DFT results

HSE06+SOC gives hole carriers in Ba2 Bi1 Sb1 Zn1 (space group Cmc2_1) a Seebeck coefficient α for a doping density of 1e+18/cm³ at 900 K of -6 μV K⁻¹.